With DFT-PBEsol, we obtain for La on the Hf sublattice at the (-111) twin boundary of monoclinic HfO2 (q = -1, 1 solute atom per 1.32 nm²) (remark: not checked against measurements; no finite-size charge correction; the two grains differ in potential) a ΔE_seg for the lowest-energy segregation site, bulk HfO2 substitutional reference (negative = attractive) of -1.11 eV.